- Ir2Sr3Sb4 (#12): r²SCAN+rVV10 plasma frequency ω_p 2.44 eV, rms electron group velocity at E_F 4.03 ×10⁵ m/s, ρ_0 × λ 35.7 ×10⁻¹⁶ Ω m², ω_p,min 1.20 eV, largest intraband plasma frequency 3.22 eV, ρ_0λ along the best axis 20.5 ×10⁻¹⁶ Ω m²
- Pt4Mg4Ca3 (#71): r2SCAN plasma frequency ω_p 3.66 eV, rms electron group velocity at E_F 5.76 ×10⁵ m/s, ρ_0 × λ 22.9 ×10⁻¹⁶ Ω m², ω_p,min 2.94 eV, largest intraband plasma frequency 4.35 eV, ρ_0λ along the best axis 16.5 ×10⁻¹⁶ Ω m²
- ZnRh3Hf4 (#139): r2SCAN plasma frequency ω_p 3.85 eV, rms electron group velocity at E_F 4.24 ×10⁵ m/s, ρ_0 × λ 15.0 ×10⁻¹⁶ Ω m², ω_p,min 3.61 eV, largest intraband plasma frequency 4.29 eV, ρ_0λ along the best axis 11.7 ×10⁻¹⁶ Ω m²
- SnAuAg6 (#25): r2SCAN plasma frequency ω_p 6.31 eV, rms electron group velocity at E_F 10.2 ×10⁵ m/s, ρ_0 × λ 13.3 ×10⁻¹⁶ Ω m², ω_p,min 5.31 eV, largest intraband plasma frequency 7.12 eV, ρ_0λ along the best axis 10.9 ×10⁻¹⁶ Ω m²
- Al2Au4TiSc (#123): r2SCAN plasma frequency ω_p 4.79 eV, rms electron group velocity at E_F 7.05 ×10⁵ m/s, ρ_0 × λ 15.6 ×10⁻¹⁶ Ω m², ω_p,min 4.44 eV, largest intraband plasma frequency 4.96 eV, ρ_0λ along the best axis 14.9 ×10⁻¹⁶ Ω m²
- Sn4In2NiSr2 (#139): r2SCAN plasma frequency ω_p 4.64 eV, rms electron group velocity at E_F 6.77 ×10⁵ m/s, ρ_0 × λ 16.9 ×10⁻¹⁶ Ω m², ω_p,min 3.71 eV, largest intraband plasma frequency 5.04 eV, ρ_0λ along the best axis 14.5 ×10⁻¹⁶ Ω m²
- Mn4Co11Ge5 (R-3m): r2SCAN plasma frequency ω_p 4.70 eV, rms electron group velocity at E_F 5.28 ×10⁵ m/s, ρ_0 × λ 13.5 ×10⁻¹⁶ Ω m², ω_p,min 4.31 eV, largest intraband plasma frequency 4.89 eV, ρ_0λ along the best axis 12.0 ×10⁻¹⁶ Ω m²
- BiInZr6 (#38): r2SCAN plasma frequency ω_p 2.63 eV, rms electron group velocity at E_F 3.05 ×10⁵ m/s, ρ_0 × λ 22.9 ×10⁻¹⁶ Ω m², ω_p,min 2.26 eV, largest intraband plasma frequency 2.80 eV, ρ_0λ along the best axis 20.3 ×10⁻¹⁶ Ω m²
- In3CuPt4Ba2 (#115): r2SCAN plasma frequency ω_p 4.18 eV, rms electron group velocity at E_F 5.69 ×10⁵ m/s, ρ_0 × λ 17.0 ×10⁻¹⁶ Ω m², ω_p,min 2.86 eV, largest intraband plasma frequency 4.71 eV, ρ_0λ along the best axis 13.7 ×10⁻¹⁶ Ω m²
- Zn2Zr2Y (#63): r2SCAN plasma frequency ω_p 2.48 eV, rms electron group velocity at E_F 2.60 ×10⁵ m/s, ρ_0 × λ 22.7 ×10⁻¹⁶ Ω m², ω_p,min 1.71 eV, largest intraband plasma frequency 2.99 eV, ρ_0λ along the best axis 16.2 ×10⁻¹⁶ Ω m²
- Co2Al2Ge (P-3m1): r2SCAN plasma frequency ω_p 4.82 eV, rms electron group velocity at E_F 4.49 ×10⁵ m/s, ρ_0 × λ 10.2 ×10⁻¹⁶ Ω m², ω_p,min 3.79 eV, largest intraband plasma frequency 5.27 eV, ρ_0λ along the best axis 8.53 ×10⁻¹⁶ Ω m²
- Co9Nb2La (#166): r2SCAN plasma frequency ω_p 2.47 eV, rms electron group velocity at E_F 1.60 ×10⁵ m/s, ρ_0 × λ 15.2 ×10⁻¹⁶ Ω m², ω_p,min 2.34 eV, largest intraband plasma frequency 2.54 eV, ρ_0λ along the best axis 14.4 ×10⁻¹⁶ Ω m²
- Ca2PtGa10 (I4/mmm): r2SCAN plasma frequency ω_p 5.02 eV, rms electron group velocity at E_F 8.62 ×10⁵ m/s, ρ_0 × λ 17.7 ×10⁻¹⁶ Ω m², ω_p,min 3.34 eV, largest intraband plasma frequency 5.68 eV, ρ_0λ along the best axis 13.9 ×10⁻¹⁶ Ω m²
- IrCa2Ge2 (#127): r2SCAN plasma frequency ω_p 2.92 eV, rms electron group velocity at E_F 4.58 ×10⁵ m/s, ρ_0 × λ 27.1 ×10⁻¹⁶ Ω m², ω_p,min 2.41 eV, largest intraband plasma frequency 3.14 eV, ρ_0λ along the best axis 23.9 ×10⁻¹⁶ Ω m²
- Sc2Ta4Sn3C3 (C2/c): r2SCAN plasma frequency ω_p 3.55 eV, rms electron group velocity at E_F 4.31 ×10⁵ m/s, ρ_0 × λ 18.6 ×10⁻¹⁶ Ω m², ω_p,min 2.23 eV, largest intraband plasma frequency 4.07 eV, ρ_0λ along the best axis 14.9 ×10⁻¹⁶ Ω m²
- InSr3O (#15): r²SCAN+rVV10 plasma frequency ω_p 2.47 eV, rms electron group velocity at E_F 4.84 ×10⁵ m/s, ρ_0 × λ 42.2 ×10⁻¹⁶ Ω m², ω_p,min 0.81 eV, largest intraband plasma frequency 3.52 eV, ρ_0λ along the best axis 23.3 ×10⁻¹⁶ Ω m²